Simulation summary

## Mn3Fe3Sn2 [P-6m2], -1.5% biaxial strain in the (0001) plane
AM05 results
net moment: 1.52 μB per atom

## V3PdHg8 [P4/mmm], in the unit cell of V3PdZn8
optB88-vdW results
net moment: 0.09 μB per atom

## BiCoO2S [Pmm2], under an applied pressure of 1.5 GPa
rev-vdW-DF2 results
net moment: 0.00 μB per atom

## LiCr3O8 [Pnnm], +2% [001] uniaxial strain
PBEsol results
remark: not the ground state
net moment: 0.25 μB per atom

## Sr3Ru2CoO9 [P-1]
PBE+U results
net moment: 0.27 μB per atom

## MoZrS4, sheet, on the lattice of HfZrS4
PBE results
net moment: 0.33 μB per atom

## VTeSe [P3m1]
LDA results
net moment: 0.08 μB per atom

## ilmenite-type manganese metatitanate, ε_biax = -4.5% in the (0001) plane, all other strains zero
PBEsol results
net moment: 0.00 μB per atom